Simulation summary

Formula  Space group  Case  Functional  Remark  Result
reaction Al(EtCp)(CH3)2* → Al(CH3)2* + (EtCp)* on Al-terminated RuAl(100)  -  -  rev-vdW-DF2  this method missed its lab check  activation barrier from the adsorbed reactant 0.44 eV; energy of the transition state relative to the gas-phase reactant -1.34 eV
gas-phase dissociative ionization e⁻ + YMe3 → YMe2⁺ + CH3 + 2 e⁻  -  -  r2SCAN-D4//ωB97X-D3(BJ)  not checked against measurements  thermochemical threshold energy at 0 K 8.28 eV
NiAl  #221  vacancy-assisted Pd migration, on the Al sublattice, in a pair with one Al vacancy  r2SCAN meta-GGA  not checked against measurements  solute-vacancy binding energy (positive if they attract) 0.27 eV
an adlayer of NO on Mo(111)  -  1.2 nm² cell  r2SCAN+rVV10//rev-vdW-DF2  the surface itself rearranges  mean adsorption energy per adsorbate (negative if bound) (15.8 per nm²) -2.66 eV
otherwise H-covered Si(110)  -  reaction GeH3* → GeH* + H2(g) (elimination from an adsorbed fragment; the group's H leaves with one of its own H atoms) at two bonded surface atoms (Si-GeH3 and Si-H), 1.25 nm² cell  r2SCAN+rVV10  the saddle covers only part of the step; the surface rearranged as it relaxed  zero-point correction to the activation barrier -0.11 eV
a-Al2O3 with an OH site density of 7.2 sites/nm²  -  trichloro(cyclopentadienyl)hafnium adsorbed, 10 Pa gas pressure, 1.11 nm² cell  transition-state theory on rev-vdW-DF2//r2SCAN+rVV10  not checked against measurements; includes a surface proton's move; one patch of a glass that a learned potential made; the slab has a lower form  log10 of the equilibrium fractional coverage by the intact molecule, ignoring reactions (250 °C) -1.2
Cu  #225  decohesion at a (110) layer of interstitial hydrogen atoms, hydrogen sheet concentration 2.77/nm², equivalent to 1 in every 4 primitive planar cells, neutral supercell, split at an interlayer distance of 1.26 Å and then relaxed, H on the exposed face  r2SCAN meta-GGA  -  Bader charge of H -0.28 e; shortest H-Cu distance 1.633 Å; height of H above the outermost host atom 1.07 Å
the reaction CH2* → CH* + H* on Ni/Si-terminated NiSi(010) (axes b < a < c)  -  -  harmonic transition-state theory on r2SCAN+rVV10//rev-vdW-DF2  the same calculation in rev-vdW-DF2 missed its lab check on barriers  log10 of the forward rate constant in s⁻¹ (200 °C) 4.9; log10 of the forward rate constant in s⁻¹ (300 °C) 6.3; log10 of the forward rate constant in s⁻¹ (400 °C) 7.3; log10 of the backward rate constant in s⁻¹ (300 °C, per site at unit coverages) 6.6